DFT results

According to a collision-limit estimate on ωB97M(2)//PBE0-D3(BJ), the gas-phase reaction SnMe3F → SnMe3 + F (remark: not checked against measurements) has an upper bound on log10(k∞/s⁻¹) at 200 °C of -40.3, an upper bound on log10(k∞/s⁻¹) at 300 °C of -30.3 and an upper bound on log10(k∞/s⁻¹) at 400 °C of -23.2. According to r2SCAN with spin–orbit coupling, YCoGa5 intermetallic in P4/mmm, no. 123 (r2SCAN structure) has an average Fermi velocity of 7.71 ×10⁵ m/s. At the ωB97X-D3(BJ) level, gaseous Rh(C5Me5)(cod)⁺ (doublet, cation of: (1,5-cyclooctadiene)(pentamethylcyclopentadienyl)rhodium) shows a zero-point vibrational energy of 11.146 eV. At the RPBE//r2SCAN+rVV10 level, the reaction 1/2 F2(g) → F(surface) on O-precovered Ru(0001) (θ_O = 0.25 ML, hcp hollows, 2×2) with F adsorbed at 23.8 atoms/nm² (1.01 nm² cell) (remark: r2SCAN+rVV10 missed its lab check; a rebuilt layer, which a real surface needn't reach) shows a coverage-averaged reaction energy, 0 → this coverage of -2.08 eV and a mean reaction energy between 15.9 nm⁻² and this coverage of -2.06 eV.